DFT results

1. CdS, (110) thin film, about 10 Å thick, with Te for the outermost S: HSE06@PBE ionisation energy 5.36 eV
2. TiVGe₄ (F222), niobium dopant on a vanadium site, 1 in 6: MACE-MPA-0 (machine-learned potential) substitution energy E_sub -0.64 eV